DFT results

Compound & Case & Method & Remark & Result \\
\hline
the aqueous reaction HF + Mo(O)2(OH)(OMo(O)2(OH)) → Mo(O)2F(OH) + Mo(O)2(OH)2 & undissociated molecules at 1 mol/L in pure water, no explicit solvent & r²SCAN-D4/SMD//B3LYP-D4 & checked against only a few measurements; the continuum hydrates HF too weakly & free energy of reaction ΔG_r (T = 25 °C) -15.9 kJ/mol \\
the aqueous reaction H2O + GeHF2(SiH3) → H2 + GeF2(OH)(SiH3) & undissociated molecules at 1 mol/L in pure water, no explicit solvent & ωB97M-V/SMD//B3LYP-D4 & checked against only a few measurements & free energy of reaction ΔG_r (T = 25 °C) -24.3 kJ/mol; ΔE_elec of reaction -10.5 kJ/mol \\
the aqueous reaction Si(OH)2(CH3)(OSiH3) + HCl → SiCl(OH)2(CH3) + SiH3(OH) & undissociated molecules at 1 mol/L in pure water, no explicit solvent & r²SCAN-D4/SMD//B3LYP-D4 & checked against only a few measurements & free energy of reaction ΔG_r (T = 25 °C) 7.0 kJ/mol \\
reaction HF + SiF3(SiH2OH) → SiHF3 + SiH2F(OH) in aqueous solution & 1 M undissociated species in pure water, implicit solvent only & ωB97M-V/C-PCM//B3LYP-D4 & checked against only a few measurements & free energy of reaction ΔG_r (T = 25 °C) -164.3 kJ/mol \\
the aqueous reaction HF + H6F2O4Si4 (SMILES F[Si]1(F)O[SiH2]O[SiH2]O[SiH2]O1) → SiF3(OSiH2OSiH2OSiH2OH) & undissociated molecules at 1 mol/L in pure water, no explicit solvent & PBE0-D3(BJ)/SMD//B3LYP-D4 & checked against only a few measurements; the continuum hydrates HF too weakly & free energy of reaction ΔG_r (T = 25 °C) 12.9 kJ/mol \\
reaction CH3C(O)OOH + SiH2(OH)(SnH3) → CH3COOH + SiH2(OH)(OSnH3) in aqueous solution & 1 M undissociated species in pure water, implicit solvent only & r²SCAN-D4/SMD//B3LYP-D4 & checked against only a few measurements & free energy of reaction ΔG_r (T = 25 °C) -444.3 kJ/mol \\
reaction HF + GeH(GeH3)2(SiH3) → GeHF(GeH3)2 + SiH4 in aqueous solution & 1 M undissociated species in pure water, implicit solvent only & DLPNO-CCSD(T)/CBS//B3LYP-D4 plus ωB97M-V/SMD solvation & checked against only a few measurements; the continuum hydrates HF too weakly & free energy of reaction ΔG_r (T = 25 °C) -19.7 kJ/mol \\
aqueous process yielding Si(OH)3(OS(O)2(OH)) + SiH3(OH) from H2SO4 + Si(OH)3(OSiH3) & 1 M undissociated species in pure water, implicit solvent only & ωB97M-V/C-PCM//B3LYP-D4 & checked against only a few measurements & free energy of reaction ΔG_r (T = 25 °C) 19.7 kJ/mol \\
HF + Ga(OH)2(NHGa(OH)2(H2O))(H2O) → Ga(OH)2(NH2)(H2O) + GaF(OH)2(H2O) in aqueous solution & 1 M undissociated species in pure water, implicit solvent only & LC-ωPBE-D3(BJ)/SMD//B3LYP-D4 & checked against only a few measurements; the continuum hydrates HF too weakly & free energy of reaction ΔG_r (T = 25 °C) -52.5 kJ/mol \\
the aqueous reaction HF + Sn(OH)2(CH3)(OSn(OH)3) → Sn(OH)3(CH3) + SnF(OH)3 & undissociated molecules at 1 mol/L in pure water, no explicit solvent & LC-ωPBE-D3(BJ)/SMD//B3LYP-D4 & checked against only a few measurements; the continuum hydrates HF too weakly & free energy of reaction ΔG_r (T = 25 °C) -32.2 kJ/mol \\
reaction H2O2 + SiH2(OH)(SiH2SiH3) → H2O + SiH2(OH)(OSiH2SiH3) in aqueous solution & 1 M undissociated species in pure water, implicit solvent only & DLPNO-CCSD(T)/CBS//B3LYP-D4 plus ωB97M-V/SMD solvation & checked against only a few measurements & free energy of reaction ΔG_r (T = 25 °C) -532.3 kJ/mol \\
aqueous-phase reaction between HF and W(O)2(OH)(OW(O)2(OH)) producing W(O)2F(OH) and W(O)2(OH)2 & 1 M undissociated species in pure water, implicit solvent only & ωB97M-V/SMD//B3LYP-D4 & checked against only a few measurements; the continuum hydrates HF too weakly & free energy of reaction ΔG_r (T = 25 °C) -12.1 kJ/mol; ΔE_elec of reaction -3.3 kJ/mol \\
the aqueous reaction SiF2(NHSiH3)2 + H2O → SiH3(NH2) + SiF2(OH)(NHSiH3) & undissociated molecules at 1 mol/L in pure water, no explicit solvent & LC-ωPBE-D3(BJ)/SMD//B3LYP-D4 & checked against only a few measurements & free energy of reaction ΔG_r (T = 25 °C) -27.0 kJ/mol \\
aqueous reaction Si(OH)3(N(CH3)2) + H3PO4 → CH3(NHCH3) + Si(OH)3(OP(O)(OH)2) & 1 M undissociated species in pure water, implicit solvent only & LC-ωPBE-D3(BJ)/SMD//B3LYP-D4 & checked against only a few measurements & free energy of reaction ΔG_r (T = 25 °C) -53.1 kJ/mol \\
aqueous process yielding Si(OH)2(GeH3)(OP(O)(OH)2) + GeH4 from H3PO4 + Si(OH)2(GeH3)2 & 1 M undissociated species in pure water, implicit solvent only & PBE0-D3(BJ)/SMD//B3LYP-D4 & checked against only a few measurements & free energy of reaction ΔG_r (T = 25 °C) -91.0 kJ/mol \\
reaction Si(CH3)3(OSiH3) + HF → SiF(CH3)3 + SiH3(OH) in aqueous solution & 1 M undissociated species in pure water, implicit solvent only & ωB97M-V/SMD//B3LYP-D4 & checked against only a few measurements; the continuum hydrates HF too weakly & free energy of reaction ΔG_r (T = 25 °C) -36.6 kJ/mol; ΔE_elec of reaction -31.1 kJ/mol \\
the aqueous reaction CH3C(O)OOH + Si(OH)(SiH3)2(OSiH3) → CH3COOH + Si(OH)(SiH3)(OSiH3)2 & undissociated molecules at 1 mol/L in pure water, no explicit solvent & ωB97M-V/SMD//B3LYP-D4 & checked against only a few measurements & free energy of reaction ΔG_r (T = 25 °C) -549.6 kJ/mol; ΔE_elec of reaction -557.8 kJ/mol \\
aqueous reaction CH3C(O)OOH + H14Si9 (SMILES [SiH2]1[SiH]2[SiH2][SiH]3[SiH2][SiH]1[SiH2][SiH]3[SiH2]2) → CH3COOH + H14OSi9 (SMILES O1[SiH]2[SiH2][SiH]3[SiH2][SiH]1[SiH2][SiH]([SiH2]2)[SiH2]3) & 1 M undissociated species in pure water, implicit solvent only & DLPNO-CCSD(T)/CBS//B3LYP-D4 plus ωB97M-V/SMD solvation & checked against only a few measurements & free energy of reaction ΔG_r (T = 25 °C) -475.7 kJ/mol \\
H2O + Zn(OH)(OGa(OH)2(H2O))(H2O)2 → Ga(OH)3(H2O) + Zn(OH)2(H2O)2 in aqueous solution & 1 M undissociated species in pure water, implicit solvent only & ωB97M-V/SMD//B3LYP-D4 & checked against only a few measurements & free energy of reaction ΔG_r (T = 25 °C) 63.7 kJ/mol; ΔE_elec of reaction 104.7 kJ/mol \\
aqueous reaction H2O + H4O4Si2 (SMILES O[Si]1(O)O[SiH2]O1) → Si(OH)3(OSiH2OH) & 1 M undissociated species in pure water, implicit solvent only & r²SCAN-D4/SMD//B3LYP-D4 & checked against only a few measurements & free energy of reaction ΔG_r (T = 25 °C) -86.9 kJ/mol \\
reaction NH2OH + Si(OH)3(CH2SiH3) → SiH3(CH3) + Si(OH)3(ONH2) in aqueous solution & 1 M undissociated species in pure water, implicit solvent only & ωB97M-V/SMD//B3LYP-D4 & checked against only a few measurements & free energy of reaction ΔG_r (T = 25 °C) -81.7 kJ/mol; ΔE_elec of reaction -79.4 kJ/mol \\
the aqueous reaction H2O + Al(OH)2(SbH2)(H2O) → Al(OH)3(H2O) + SbH3 & undissociated molecules at 1 mol/L in pure water, no explicit solvent & ωB97M-V/SMD//B3LYP-D4 & checked against only a few measurements & free energy of reaction ΔG_r (T = 25 °C) -87.1 kJ/mol; ΔE_elec of reaction -67.0 kJ/mol \\
reaction CH3C(O)OOH + GeHF3 → CH3COOH + GeF3(OH) in aqueous solution & 1 M undissociated species in pure water, implicit solvent only & ωB97M-V/C-PCM//B3LYP-D4 & checked against only a few measurements & free energy of reaction ΔG_r (T = 25 °C) -351.8 kJ/mol \\
the aqueous reaction HF + H4O7Si4 (SMILES O[Si]12O[SiH]3O[SiH](O[SiH](O3)O1)O2) → H5FO7Si4 (SMILES O[SiH]1O[SiH]2O[SiH](O1)O[Si](O)(F)O2) & undissociated molecules at 1 mol/L in pure water, no explicit solvent & ωB97M-V/C-PCM//B3LYP-D4 & checked against only a few measurements & free energy of reaction ΔG_r (T = 25 °C) -75.8 kJ/mol \\